Simulation summary

| compound | symmetry | functional | result |
|---|---|---|---|
| Ag2BiGaS4 | I-4 | r²SCAN | ΔE_f -0.42 eV/atom |
| CdMg3O4 | P4/nmm | GGA-PBEsol | hole conductivity effective mass (directional harmonic mean) 0.643 m₀; VRH shear modulus G 87.12 GPa; Hill Young's modulus E_H 219.7 GPa; C11 283.5 GPa; C12 81.11 GPa |